Simulation summary

## substitutional Zr at the Ni site 1.7 Å below the Ni/Si-terminated NiSi(111) surface, lattice parameters b < a < c, Zr moves off the lattice site on relaxation
rev-vdW-DF2 results
remark: a whole plane shifted sideways, so it may depend on the slab's size; metastable, as a structure with a displaced host atom lies lower
height of the zirconium atom over the uppermost atoms of the pristine surface: -0.92 Å
off-site displacement of Zr: 0.89 Å
nearest-neighbor Zr–Ni distance: 2.52 Å
nearest-neighbor Zr–Si distance: 2.64 Å
q<sub>Bader</sub>(Zr): 1.35 e
largest host-lattice atomic displacement u<sub>max</sub>: 1.33 Å

## Zr in place of one Rh atom 4.3 Å below the Rh(111) surface
rev-vdW-DF2 results
height of the zirconium atom over the uppermost atoms of the pristine surface: -4.31 Å
off-site displacement of Zr: 0.03 Å
nearest-neighbor Zr–Rh distance: 2.70 Å
q<sub>Bader</sub>(Zr): 1.58 e
largest host-lattice atomic displacement u<sub>max</sub>: 0.10 Å

## substitutional Zr impurity at a lattice site 2.1 Å beneath the (110) surface of Mo
rev-vdW-DF2 results
height of the zirconium atom over the uppermost atoms of the pristine surface: -2.12 Å
off-site displacement of Zr: 0.00 Å
nearest-neighbor Zr–Mo distance: 2.74 Å
q<sub>Bader</sub>(Zr): 1.04 e
largest host-lattice atomic displacement u<sub>max</sub>: 0.10 Å

## NiAl(110) slab with one Zr atom substituted at the Ni site 0.2 Å below its Al/Ni-terminated surface
rev-vdW-DF2 results
height of the zirconium atom over the uppermost atoms of the pristine surface: 0.55 Å
off-site displacement of Zr: 0.75 Å
nearest-neighbor Zr–Al distance: 2.71 Å
nearest-neighbor Zr–Ni distance: 2.96 Å
q<sub>Bader</sub>(Zr): 0.68 e
largest host-lattice atomic displacement u<sub>max</sub>: 0.20 Å